First-principles data

Electron carriers in defect chalcopyrite Al₂HgSe₄ (space group I-4) was studied in r²SCAN + SOC, where its Seebeck coefficient at 300 K (doping 1e+18 per cm³) equals -293 μV/K, its Seebeck coefficient at 300 K (doping 1e+19 per cm³) equals -121 μV/K and its Seebeck coefficient at 300 K (doping 1e+20 per cm³) equals -34 μV/K.
suredaite (PbS₃Sn) was studied in r²SCAN+rVV10, where its mean phonon frequency (Pb) equals 61 cm-1, its mean phonon frequency (Sn) equals 134 cm-1 and its mean phonon frequency (S) equals 231 cm-1.